Simulation summary

Compound & Symmetry & System & Functional & Result \\
\hline
W$_{3}$Se$_{5}$S & - & freestanding sheet & DFT-HSE06 & calculated largest E$_{g}$ near the Fermi energy 2.288 eV; calculated ε(lowest unoccupied) − ε(highest occupied) 2.288 eV \\
LiNiO6I & P312 & - & vdW-DF2 & electron band mass 2.36 m_0 \\